First-principles data

formula  symmetry  case  method  remark  γ_surf [J/m^2]  experiment
MoGeSi(100) surface  I4mm, No. 107  9.8 Å thick film  PET-MAD-S 1.6 (machine-learned potential)  -  2.39  -
ZnHgO2(110) surface  Cmmm, No. 65  6.1 Å thick film  DFT (PBE)  -  0.24  -
AuPt(110) surface  P4/mmm, No. 123  8.0 Å thick film  PET-OMAD-S (machine-learned potential)  -  1.63  -
Al2AsSb(11-20) surface  R3m, No. 160  10.6 Å thick film  LAK  doubtful: it includes the strain energy of another functional's geometry  0.69  -
Ni3Hf(0001) surface  R-3m, No. 166  6.3 Å thick film  DFT (r2SCAN)  -  2.40  -
AlTaN2O  Cc  (010) surface, 12.2 Å film  DFT (r2SCAN)  doubtful: it includes the strain energy of another functional's geometry  1.71  -
CoAg  P-6m2  (11-20) surface, 6.8 Å film  RPBE  doubtful: it includes the strain energy of another functional's geometry  0.96  -
Ga4AsSb3(010) surface  Cm, No. 8  10.6 Å thick film  SevenNet-0 (machine-learned potential)  -  0.39  -
AlIn2PAs2(010) surface  Imm2, No. 44  6.2 Å thick film  DFT (PBEsol)  -  0.65  -
Cd5S3Se2(100) surface  I-4m2, No. 119  8.4 Å thick film  DFT (PBEsol)  -  0.38  -
LaSO(110) surface  Cmce, No. 64  10.7 Å thick film  r²SCAN+D3(BJ)  -  1.16  -
MgCa(100) surface  Cmmm, No. 65  7.8 Å thick film  MACE-MPA-0 (machine-learned potential)  -  0.57  -
Ru2GeSi(110) surface  P4/mmm, No. 123  4.2 Å thick film  DFT (PBE)  doubtful: it includes the strain energy of another functional's geometry  1.56  -
SrBaO2(110) surface  P4/mmm, No. 123  8.2 Å thick film  DFT (PBE)  -  0.36  -
wurtzite InP(10-10) surface  -  10.9 Å thick film  PET-OMAD-S (machine-learned potential)  -  0.61  InP (F-43m): surface energy 0.86 J/m² (single crystal, (110) face, indentation bend fracture)
C40 WSi2(0001) surface  -  4.4 Å thick film  rev-vdW-DF2  doubtful: it includes the strain energy of another functional's geometry  2.34  -
ZrO2(100) surface  P4_2/nmc, No. 137  5.4 Å thick film  MACE-MPA-0 (machine-learned potential)  -  1.49  ZrO2 (tetragonal, P42/nmc): mean surface energy 0.9 J/m² (nanostructure, surface enthalpy, nanocrystalline samples, area from XRD crystallite size, oxide melt solution calorimetry)
rock-salt YN  Fm-3m  (001) surface, 4.9 Å film  WC  doubtful: it includes the strain energy of another functional's geometry  1.18  -
HgZnSeTe(11-20) surface  R3m, No. 160  4.4 Å thick film  PET-OMAD-S (machine-learned potential)  -  0.14  -
Ca2SeTe(11-20) surface  R-3m, No. 166  8.7 Å thick film  DFT (LDA)  -  0.88  -
Al2PAs(11-20) surface  R3m, No. 160  3.9 Å thick film  DFT (LDA)  doubtful: it includes the strain energy of another functional's geometry  0.80  -
VCoNiSi3  R3m  (11-20) surface, 3.8 Å film  DFT (PBEsol)  -  2.21  -
rhombohedral Sb(11-20) surface  -  4.4 Å thick film  DFT (PBE)  -  0.25  -
fcc Au(111) surface  -  9.5 Å thick film  DFT (r2SCAN)  -  0.86  Au (Fm-3m): mean surface energy 1.4 J/m² (solid-vapor)